First-principles data

Compound  System  Functional  Remark  Segregation energy from a substitutional site in bulk NiSi2 (negative if bound) [eV]
S occupying a Ni site at the coincidence-site-lattice Σ5 (310)[001] symmetric tilt boundary in fluorite NiSi2  replacing nickel 0.2 Å from the grain-boundary plane, one solute atom for every 0.92 nm²  DFT (r2SCAN)  not checked against measurements  -2.43